Computed values

| compound | case | theory | remark | gain of s electrons in the atom's sphere (relative to the same atom without the defect) |
|---|---|---|---|---|
| InGaZnO4 (amorphous, low density, 5.53 g/cm³) | Ga atom (with a share of the trapped electrons; neighbours O at 1.81, 1.83 and 1.97 Å; nearest metal Ga at 2.46 Å; 2.46 Å from the defect) at interstitial H (charge -1; as a hydroxyl; nearest metals Zn at 2.4 Å, Ga at 2.5 Å, In at 2.5 Å, In at 2.8 Å and Ga at 3.2 Å) | DFT (r2SCAN) | a learned potential made the glass; metals trap two of the electrons, and in HSE06 such forms are almost never as stable as charge +1; includes a lasting rearrangement of the glass | 0.11 |